Calculated properties

[PBE0-D3(BJ)//ωB97X-D3(BJ)] dipolar dissociation (DD) channel e⁻ + NiF(OH) → [OH]⁻ + [NiF]⁺ + e⁻ (gas phase) (remark: not checked against measurements): thermochemical threshold energy at 0 K = 11.68 eV